Computed values

HSE06 ΔSCF on r2SCAN+rVV10 geometries gives an F atom (bonded to 2 Hf of the surface) of reacted F2 (split into 2 × F (on Hf)) on bare (001) surface of monoclinic HfO2 (coverage 0.95 per nm²) (remark: its lab check passed, but had no case like this; the surface is metastable, as it has a lower form; other products may be lower) a F 1s core ionization energy (relative to the vacuum level of the surface with no adsorbate, calibrated using one experimental peak) of 691.02 eV. HSE06 ΔSCF on r2SCAN+rVV10 geometries gives a surface F atom (bonded to 2 Al; 0.5 Å below the adsorbate-free surface's top heavy atom) beside reacted CF2 (split into C (on Al and N) and 2 × F (on Al)) on AlN(0001) with 75% F coverage relative to the top-layer Al sites (coverage 1.00 per nm²) (remark: its lab check passed, but had no case like this; the slab has an unscreened polarization field; the slab's own field lowers the top's lines by roughly 0.55 eV against the substrate's; other products may be lower) a F 1s core ionization energy (relative to the vacuum level of the surface with no adsorbate, calibrated using one experimental peak) of 692.14 eV.